Compound; Space group; System; Method; Result
Ti4RuAu; P4/mmm; -; optPBE-vdW; density of states within about 0.2 eV of the Fermi level 0.624 states/eV per atom
Hf₆Pb₂Rh; P6̄2m; uniaxially strained by +2% along [0001], zero transverse strain; DFT-PBEsol; "density of states within about 0.2 eV of the Fermi level 0.855 states/eV per atom; uniaxial stress, positive in tension 2.861 GPa"